Simulation summary

compound, space group, case, method, result
MoFeIr2, P4/mmm, -1.2% uniaxial strain along [001], r2SCAN meta-GGA, "N(E) within ~0.2 eV of EF 0.644 states/eV per atom; average vF 4.264 10⁵ m/s; ΔE vs. the undeformed cell 2.695 meV atom⁻¹; σ (uniaxial, tension positive) -5.240 GPa"
tetragonal SnZn4Se5, "I4/mmm, tetragonal", -, r2SCAN meta-GGA, N(E) within ~0.2 eV of EF 0.178 states/eV per atom